Calculated properties

- La3NbBi5 in P63/mcm: PBEsol average volume per atom 29 A^3/atom